Simulation summary

- gas-phase dissociative ionization e⁻ + GaCl2(SMe) → GaCl2⁺ + SMe + 2 e⁻: B2GP-PLYP-D3(BJ)//ωB97X-D3(BJ) (remark: not checked against measurements) thermochemical threshold E_th(0 K) 11.39 eV
- gas-phase dissociative ionization e⁻ + BMeF → BMe⁺ + F + 2 e⁻: r²SCAN-D4//ωB97X-D3(BJ) (remark: not checked against measurements) thermochemical threshold E_th(0 K) 14.71 eV
- process BH₂(CF₃)(g) + e⁻ → BH(CF₃)(g) + H⁺(g) + 2e⁻: ωB97M-V//ωB97X-D3(BJ) (remark: not checked against measurements) thermochemical threshold E_th(0 K) 18.06 eV
- gas-phase dissociative ionization e⁻ + SeCl(OEt) → SeCl⁺ + OEt + 2 e⁻: B2GP-PLYP-D3(BJ)//ωB97X-D3(BJ) (remark: not checked against measurements; a structure keeps a stray imaginary mode) thermochemical threshold E_th(0 K) 11.62 eV
- the gas-phase dissociative electron attachment e⁻ + ZrOCl2 → ZrOCl⁻ + Cl: B2GP-PLYP-D3(BJ)//ωB97X-D3(BJ) (remark: not checked against measurements) thermochemical threshold E_th(0 K) 3.60 eV
- the gas-phase dissociative electron attachment e⁻ + InHEt → InH⁻ + C2H5: r²SCAN-D4//ωB97X-D3(BJ) (remark: not checked against measurements) thermochemical threshold E_th(0 K) 0.43 eV
- process MoO₂H₂(g) + e⁻ → Mo(O)H₂(g) + O⁺(g) + 2e⁻: CCSD(T)//ωB97X-D3(BJ) (remark: not checked against measurements; a large triples correction) thermochemical threshold E_th(0 K) 20.15 eV
- the gas-phase dissociative electron attachment e⁻ + Mo(CO)4(PF3) → Mo(CO)3(PF3)⁻ + CO: B2GP-PLYP-D3(BJ)//ωB97X-D3(BJ) (remark: not checked against measurements) thermochemical threshold E_th(0 K) -0.15 eV
- gas-phase ion-pair formation e⁻ + SiHMe(OEt)2 → SiHMe(OEt)⁺ + OEt⁻ + e⁻: PBE0-D3(BJ)//ωB97X-D3(BJ) (remark: not checked against measurements) thermochemical threshold E_th(0 K) 9.73 eV
- the gas-phase dissociative ionization e⁻ + GaCl3(CO) → GaCl3 + CO⁺ + 2 e⁻: r²SCAN-D4//ωB97X-D3(BJ) (remark: not checked against measurements) thermochemical threshold E_th(0 K) 14.19 eV
- gas-phase dissociative electron attachment e⁻ + SbEt3 → SbEt2⁻ + C2H5: ωB97M-V//ωB97X-D3(BJ) (remark: not checked against measurements) thermochemical threshold E_th(0 K) 1.39 eV
- process NbOCl₃(g) + e⁻ → NbOCl₂(g) + Cl⁺(g) + 2e⁻: ωB97M-V//ωB97X-D3(BJ) (remark: not checked against measurements) thermochemical threshold E_th(0 K) 17.38 eV
- HNC⁺ + O + 2e⁻ channel in electron ionization of gaseous HNCO, parent molecule: isocyanic acid: CCSD(T)//ωB97X-D3(BJ) thermochemical threshold E_th(0 K) 17.67 eV
- dissociation of an isolated NiPr molecule into (CH₃)₂CN and H⁻ upon capture of a free electron, parent molecule: isopropylnitrene: B2GP-PLYP-D3(BJ)//ωB97X-D3(BJ) (remark: not checked against measurements) thermochemical threshold E_th(0 K) 0.61 eV
- dissociative electron attachment to gas-phase WO₂Br yielding WO₂⁻ + Br: PBE0-D3(BJ)//ωB97X-D3(BJ) (remark: not checked against measurements; includes a large, rough spin-orbit shift) thermochemical threshold E_th(0 K) 2.17 eV
- gas-phase ion-pair formation e⁻ + AsH2(tBu) → AsH2⁻ + tBu⁺ + e⁻: CCSD(T)//ωB97X-D3(BJ) (remark: not checked against measurements) thermochemical threshold E_th(0 K) 8.02 eV
- dissociative electron attachment to gas-phase CFCl₂Br yielding CFCl₂⁻ + Br: CCSD(T)//ωB97X-D3(BJ) (remark: not checked against measurements) thermochemical threshold E_th(0 K) 0.43 eV
- the gas-phase ion-pair formation e⁻ + IrO2 → IrO⁺ + O⁻ + e⁻: CCSD(T)//ωB97X-D3(BJ) (remark: not checked against measurements; some of this molecule's thresholds have a large triples correction; includes a large, rough spin-orbit shift) thermochemical threshold E_th(0 K) 13.60 eV
- gas-phase ion-pair formation e⁻ + Si(allyl)F3 → Si(allyl)F2⁺ + F⁻ + e⁻: PBE0-D3(BJ)//ωB97X-D3(BJ) (remark: not checked against measurements) thermochemical threshold E_th(0 K) 10.74 eV
- the gas-phase dissociative ionization e⁻ + GeH3Br → GeH2Br + H⁺ + 2 e⁻: ωB97M-V//ωB97X-D3(BJ) (remark: not checked against measurements) thermochemical threshold E_th(0 K) 16.90 eV
- electron ionization of gaseous IrCl(CO)₃ with neutral loss of IrCl(CO)₂ to leave CO⁺ and 2 free electrons: B2GP-PLYP-D3(BJ)//ωB97X-D3(BJ) (remark: not checked against measurements) thermochemical threshold E_th(0 K) 15.54 eV
- gas-phase dissociative electron attachment e⁻ + Zr(NEtMe)2 → Zr(NEtMe) + NEtMe⁻: r²SCAN-D4//ωB97X-D3(BJ) (remark: not checked against measurements; a ground state's spin is unsure) thermochemical threshold E_th(0 K) 3.34 eV
- gas-phase dissociative ionization e⁻ + AlCl3(SMe2) → AlCl2(SMe2)⁺ + Cl + 2 e⁻: B2GP-PLYP-D3(BJ)//ωB97X-D3(BJ) (remark: not checked against measurements) thermochemical threshold E_th(0 K) 11.18 eV
- CF⁺ + F + 2e⁻ channel in electron ionization of gaseous CF₂: CCSD(T)//ωB97X-D3(BJ) thermochemical threshold E_th(0 K) 14.35 eV